First-principles data

| crystal | space group | case | functional | surface energy [J/m²] |
|---|---|---|---|---|
| Ta5Ag | Cmmm | (001) surface | r2SCAN | 2.44 |